According to r2SCAN meta-GGA, the (100) surface of Ta2SnSe4 (Imm2) (3.4 Å film) has a work function of 4.65 eV. According to HSE06 hybrid DFT, the Sn4AuPd6Cu(10-10) surface (P-3m1) (3.9 Å film) has a work function of 4.52 eV. According to DFT (PBEsol), the (100) surface of Ti2In3 (P4/m) (10.1 Å film) has a work function of 4.08 eV. According to HSE06 hybrid DFT, the RuTa2N3(10-10) surface (P-62m) (8.9 Å film) has a work function of 4.58 eV.